DFT results

Li3SbS4 in I-42m
functional: r²SCAN+rVV10
shear modulus μ: 14 GPa
Young modulus: 37 GPa

cadmium scandium telluride CdSc2Te4 in #227
functional: r²SCAN+rVV10
shear modulus μ: 16 GPa
Young modulus: 44 GPa

ScTi3C3N in P4/nmm
functional: r2SCAN
shear modulus μ: 187 GPa
Young modulus: 448 GPa

RuSiAsP in Pnma
functional: r2SCAN
shear modulus μ: 116 GPa
Young modulus: 278 GPa

rubidium iron oxide RbFeO3 in #62
functional: r²SCAN+U
shear modulus μ: 15 GPa
Young modulus: 37 GPa

Zn5In4Ga4S17 in I-4
functional: r²SCAN+rVV10
shear modulus μ: 26 GPa
Young modulus: 67 GPa

ordered Na0.5Li0.5CdAlF6 in #149
functional: r²SCAN+rVV10
shear modulus μ: 32 GPa
Young modulus: 86 GPa

cesium palladium selenide CsPdSe in #14
functional: r2SCAN
shear modulus μ: 10 GPa
Young modulus: 26 GPa

yttrium nickel germanide YNiGe in #109
functional: r2SCAN
shear modulus μ: 47 GPa
Young modulus: 123 GPa

Sc8NiRuPd5Hg in #129
functional: r2SCAN
shear modulus μ: 41 GPa
Young modulus: 109 GPa

Au-Zn compound Au5Zn in #65
functional: r2SCAN
shear modulus μ: 18 GPa
Young modulus: 53 GPa

Cs6ZrTeF8 in #225
functional: r²SCAN+rVV10
shear modulus μ: 13 GPa
Young modulus: 32 GPa

ZnAl3GeN5 in #20
functional: r2SCAN
shear modulus μ: 120 GPa
Young modulus: 301 GPa

Hg5Cd11P32 in P1
functional: r²SCAN+rVV10
shear modulus μ: 28 GPa
Young modulus: 74 GPa

Fe-Ni-Sn compound Fe4NiSn4 in #12
functional: r2SCAN
shear modulus μ: 32 GPa
Young modulus: 84 GPa

Sc2Ti6N7 in P4332
functional: r2SCAN
shear modulus μ: 164 GPa
Young modulus: 397 GPa